A Zn atom (bonded to 5 O; 1.57 Å from the defect) at an O vacancy (charge +2; the missing O was bonded to 2 In and 2 Zn; nearest metals Zn at 1.6 Å, Zn at 1.9 Å, In at 2.5 Å, In at 2.6 Å and Ga at 3.0 Å) in InGaZnO₄ quenched into the amorphous state at 270 K ps⁻¹ was studied in LAK on r2SCAN geometries (remark: such values missed their lab check; a learned potential made the glass; includes a lasting rearrangement of the glass), where its quadrupole coupling C_Q of ⁶⁷Zn equals 24.6 MHz.